{"formula": "clean Ru(0001) single-crystal surface", "case": "ordered monolayer of the thiol C11H24OS (R-SH → RS* + ½ H2, R = 11-hydroxyundecyl), 1-molecule cell, 3.97 molecules/nm²", "xc": "optB88-vdW on rev-vdW-DF2 geometries", "remark": "not checked against measurements; noisy by about 0.05 eV", "work function of the bare surface [eV]": 5.32}
{"formula": "clean Cu(111) single-crystal surface", "case": "ordered monolayer of the thiol C2H6S (R-SH → RS* + ½ H2, R = ethyl), 1-molecule cell, 3.64 molecules/nm²", "xc": "rev-vdW-DF2", "remark": "not checked against measurements", "work function of the bare surface [eV]": 5.07}
{"formula": "bare Mo(110)", "case": "ordered monolayer of the phosphonic acid C12H27O3P (R-PO(OH)2 → RPO3H* + ½ H2, R = dodecyl), 4.09 molecules per nm², 2 per cell", "xc": "optB88-vdW on rev-vdW-DF2 geometries", "remark": "not checked against measurements; noisy by about 0.05 eV", "work function of the bare surface [eV]": 4.86}
{"formula": "bare W(110)", "case": "ordered monolayer of the thiol C11H24OS (R-SH → RS* + ½ H2, R = 11-hydroxyundecyl), 4.72 molecules per nm², 1 per cell", "xc": "optB88-vdW on rev-vdW-DF2 geometries", "remark": "not checked against measurements; noisy by about 0.05 eV", "work function of the bare surface [eV]": 5.07}
{"formula": "clean Ag(111) single-crystal surface", "case": "ordered monolayer of the thiol C12H10S (R-SH → RS* + ½ H2, R = biphenyl-4-yl), 2-molecule cell, 3.97 molecules/nm²", "xc": "r2SCAN+rVV10 on rev-vdW-DF2 geometries", "remark": "not checked against measurements", "work function of the bare surface [eV]": 4.55}
{"formula": "clean Au(111) single-crystal surface", "case": "ordered monolayer of the alkyne C10H18 (R-C≡CH → RCC* + ½ H2, R = octyl), 2-molecule cell, 5.49 molecules/nm²", "xc": "optB88-vdW on rev-vdW-DF2 geometries", "remark": "not checked against measurements; noisy by about 0.05 eV; without the herringbone reconstruction", "work function of the bare surface [eV]": 5.49}
{"formula": "clean Co(0001) single-crystal surface", "case": "ordered monolayer of the carboxylic acid C3H6O2 (R-COOH → RCOO* + ½ H2, R = ethyl), 1-molecule cell, 3.81 molecules/nm²", "xc": "optB88-vdW on rev-vdW-DF2 geometries", "remark": "not checked against measurements; noisy by about 0.05 eV", "work function of the bare surface [eV]": 5.23}